Computed values

formula	functional	remark	EF − Ev at the interface [eV]
a-ZrO2/W interface	r²SCAN with HSE06 band edges	a learned potential made the glass; doubtful	3.858